DFT results

PBE0-D3(BJ)//ωB97X-D3(BJ) run on MoSF2 → MoSF + F (gas phase) (remark: not checked against measurements) finished: bond cleavage energy at 0 K = 5.21 eV
HSE06 on r²SCAN geometries run on a-Ga-Zn-O (cation ratio Ga:Zn = 2:1), O atom (bonded to 2 Ga and 1 Zn at 1.83 to 2.07 Å), melt-quench model no. 1, without defects (remark: such values missed their lab check; a learned potential made the glass) finished: nuclear quadrupole coupling constant C_Q of ¹⁷O = 4.44 MHz
ωB97M-V//ωB97X-D3(BJ) run on GeCl + F⁺ + 2e⁻ channel in the electron ionization of gas-phase GeFCl (remark: not checked against measurements) finished: thermodynamic threshold (T = 0 K) = 22.86 eV
r²SCAN+rVV10 run on Sr-doped tetragonal (P42/nmc) Hf0.25Zr0.75O2 with Sr on 3.12% of cation sites and compensating vacancies on 1.56% of O sites, unstressed, disorder represented by a single Zr24Hf7SrO63 quasirandom cell (remark: the tetragonal cell is distorted, and is tetragonal only on average) finished: mean Bader charge on Sr atoms = 1.60 e, mean Bader charge on Zr atoms = 2.70 e, mean Bader charge on Hf atoms = 2.73 e, mean Bader charge on O atoms = -1.36 e